{"formula": "Sc₃InAl₂N₆", "sg": "Pm, monoclinic", "case": "Zr-for-Sc substitution (Zr_{Sc}) (site 2 of 3), 1 in 6", "xc": "MACE-MPA-0 (machine-learned potential)", "substitutional energy [eV]": 0.78}
{"formula": "Sc₂ZnVO₆", "sg": "P1, triclinic", "case": "F-for-O substitution (F_{O}) (site 3 of 6), 1 in 18", "xc": "r²SCAN+rVV10", "remark": "doubtful: it includes the strain energy of another functional's geometry", "substitutional energy [eV]": -0.62}
{"formula": "Sc₁₂ZrIn₃", "sg": "P4/mmm, tetragonal", "case": "Sn-for-In substitution (Sn_{In}) (site 2 of 2), 1 in 6", "xc": "r²SCAN+D3(BJ)-ATM", "remark": "doubtful: it includes the strain energy of another functional's geometry", "substitutional energy [eV]": -0.51}
{"formula": "Ba₃Ga₅", "sg": "P6₃/mmc, hexagonal", "case": "Y-for-Ba substitution (Y_{Ba}) (18-fold site), 1 in 12", "xc": "DFT (PBEsol)", "substitutional energy [eV]": 1.15}
{"formula": "In₄Ga₄As₃Sb₅", "sg": "P1, triclinic", "case": "P-for-As substitution (P_{As}) (site 2 of 2), 1 in 6", "xc": "hybrid DFT (HSE06)", "substitutional energy [eV]": 0.08}
{"formula": "Ge₇SSe₃Te₃", "sg": "Cm, monoclinic", "case": "Bi-for-Ge substitution (Bi_{Ge}) (site 2 of 7), 1 in 28", "xc": "DFT (r2SCAN)", "substitutional energy [eV]": 0.56}
{"formula": "Cd3Se2Te", "sg": "Imm2", "case": "Bi substituting for Se, 1 in 10", "xc": "SOGGA11", "remark": "doubtful: it includes the strain energy of another functional's geometry", "substitutional energy [eV]": 2.74}
{"formula": "YIrGa", "sg": "Pnma, orthorhombic", "case": "Sc-for-Y substitution (Sc_{Y}), 1 in 8", "xc": "DFT (r2SCAN)", "substitutional energy [eV]": 0.14}
{"formula": "Ga4Al4PAs7", "sg": "R3", "case": "Ge substituting for Al (site 2 of 2), 1 in 8", "xc": "DFT (r2SCAN)", "substitutional energy [eV]": 1.48}
{"formula": "ZrTi₂TaN₄", "sg": "P2/m, monoclinic", "case": "C-for-N substitution (C_{N}) (next to 2 Ta, 3 Ti and 1 Zr), 1 in 16", "xc": "DFT (PBEsol)", "substitutional energy [eV]": 1.29}
{"formula": "RhIn5", "sg": "I4/mcm", "case": "Sn substituting for In (10-fold site), 1 in 20", "xc": "r²SCAN+rVV10", "substitutional energy [eV]": 0.21}
{"formula": "LaRhGa", "sg": "P4/nmm, tetragonal", "case": "Pb-for-Ga substitution (Pb_{Ga}), 1 in 8", "xc": "r²SCAN+rVV10+SOC", "substitutional energy [eV]": 0.60}
{"formula": "CsHS2O7", "sg": "P-1", "case": "N substituting for O (site 7 of 7), 1 in 28", "xc": "DFT (LDA)", "remark": "doubtful: it includes the strain energy of another functional's geometry", "substitutional energy [eV]": 3.76}
{"formula": "Cd₃Hg₄STe₆", "sg": "P1, triclinic", "case": "In-for-Hg substitution (In_{Hg}) (site 2 of 4), 1 in 8", "xc": "r²SCAN+D3(BJ)-ATM+SOC", "remark": "doubtful: it includes the strain energy of another functional's geometry", "substitutional energy [eV]": 0.14}
{"formula": "Ga₂AlAs₃", "sg": "I4̄m2, tetragonal", "case": "Sn-for-Ga substitution (Sn_{Ga}), under -1.2% of biaxial strain in the (001) plane, 1 in 10", "xc": "SevenNet-0 (machine-learned potential)", "substitutional energy [eV]": 0.82}
{"formula": "hcp Ag", "case": "substitutional Nb dopant (Nb_{Ag}), 1 in 36", "xc": "r²SCAN+SOC", "substitutional energy [eV]": 2.04}
{"formula": "CsZn4As3", "sg": "P4/mmm", "case": "Rb substituting for Cs, 1 in 4", "xc": "DFT (r2SCAN)", "substitutional energy [eV]": 0.13}
{"formula": "Ti₄RuNi₃Si₄", "sg": "Pm, monoclinic", "case": "Bi-for-Si substitution (Bi_{Si}) (site 4 of 4), 1 in 8", "xc": "SOGGA", "remark": "doubtful: it includes the strain energy of another functional's geometry", "substitutional energy [eV]": 2.59}
{"formula": "Cd₄Se₃Te", "sg": "Pm, monoclinic", "case": "As-for-Se substitution (As_{Se}) (site 3 of 3), 1 in 12", "xc": "DFT (r2SCAN)", "substitutional energy [eV]": 2.17}
{"formula": "AlB2-type TaB₂", "case": "Ti-for-Ta substitution (Ti_{Ta}), 1 in 8", "xc": "PET-OMat-S (machine-learned potential)", "substitutional energy [eV]": -1.59}
{"formula": "TiCrAs", "sg": "P-62m", "case": "P substituting for As (next to 6 Cr and 3 Ti), 1 in 9", "xc": "hybrid DFT (HSE06)", "remark": "doubtful: it includes the strain energy of another functional's geometry", "substitutional energy [eV]": -1.49}
{"formula": "SrPdF4", "sg": "I4/mcm", "case": "K substituting for Sr, 1 in 4", "xc": "DFT (r2SCAN)", "substitutional energy [eV]": 4.86}
{"formula": "Pt₂B", "sg": "P6₃/mmc, hexagonal", "case": "Co-for-Pt substitution (Co_{Pt}), 1 in 16", "xc": "rVV10", "substitutional energy [eV]": 0.47}
{"formula": "Hf₃Fe₈Sn", "sg": "Cm, monoclinic", "case": "Cu-for-Fe substitution (Cu_{Fe}) (site 2 of 4), 1 in 24", "xc": "GAM", "remark": "doubtful: it includes the strain energy of another functional's geometry", "substitutional energy [eV]": 0.89}